Calculations on Mo2Si6W [No. 21] with r2SCAN yield an atomic volume of 13.3 Å^3/atom. Calculations on Al2AsS3Sc2 [No. 44] with r2SCAN yield an atomic volume of 18.3 Å^3/atom. With LDA, we obtain for SiS [Cmc21] (+1% biaxial strain in the (010) plane) an atomic volume of 20.9 Å^3/atom. With r2SCAN+rVV10, we obtain for Bi2InS3Sc6 [No. 12] an atomic volume of 21.2 Å^3/atom.